Within optB86b-vdW, monoclinic K2CdSnS3Se (Cm, no. 8) is found to have a mean electron effective mass of 0.25 electron masses.
trigonal RbHgBiCl6 (P312, no. 149) was studied in DFT (r2SCAN), where its mean electron effective mass equals 1.12 electron masses.
tetragonal Sr4PBiO (I4mm, no. 107) was studied in HLE17, where its mean electron effective mass equals 0.33 electron masses.
orthorhombic Mg3Hf2ZrIr3Al3 (Imm2, no. 44) was studied in DFT-PBEsol (remark: doubtful), where its mean electron effective mass equals 1.22 electron masses.